Calculated properties

According to GFN1-xTB (tight binding), BGa3P4 (space group P-4m2) has a bulk modulus of 84 GPa.